| crystal | space group | method | result |
|---|---|---|---|
| ordered Zr3In0.5Ga0.5 | Pm-3, #200 | DFT-r2SCAN | stiffness coefficient c11 193 GPa; stiffness coefficient c12 56.8 GPa; stiffness coefficient c44 46.5 GPa |
| Ag3Cl2F6Pu | P-1, #2 | DFT-r2SCAN | magnitude of the spin contribution to the plutonium magnetic moment in the presence of SOC 3.21 μB |
| C18H12N6O4Zn | C2, #5 | r2SCAN + SOC | SOC-induced valence-band spin splitting 0.00 meV; magnitude of the conduction-band spin splitting 0.00 meV |
| YRhIrB2 | I-4m2 | DFT-r2SCAN | abs. cross section per particle volume (small sphere in water, 400–700 nm) 17 μm²/μm³; abs. cross section per particle volume (small sphere in water, 700–1350 nm) 7.8 μm²/μm³ |
| AgBa3O6Pd | R-3c, #167 | DFT-r2SCAN | theoretical band gap of the insulating spin channel 1.98 eV |
| C16H18Br2N2Zn | P2_1/m, #11 | r2SCAN+rVV10 shifted to the HSE06 gap | theoretical E_onset − E_g 0.38 eV; direct absorption onset at α = 10 μm⁻¹ 3.18 eV; direct absorption coefficient at 589 nm 0.00 per μm; ideal solar conversion efficiency of a 0.5 micron thick PV cell without phonon-assisted absorption 4.6 % |
| CGaMoNb | P6_3mc, #186 | DFT-r2SCAN | Mo–C nearest-neighbor distance 2.12 Å; Nb–C nearest-neighbor distance 2.18 Å; Mo–Ga nearest-neighbor distance 2.74 Å |
| Cu2I4Mg | P-42m, #111 | r2SCAN+rVV10 shifted to the HSE06 gap | direct absorption onset at α = 1 μm⁻¹ 3.42 eV; theoretical E_onset − E_g 0.05 eV; direct absorption onset at α = 10 μm⁻¹ 4.33 eV; direct absorption coefficient at 589 nm 0.00 per μm; ideal solar conversion efficiency of a 0.5 micron thick PV cell without phonon-assisted absorption 1.6 % |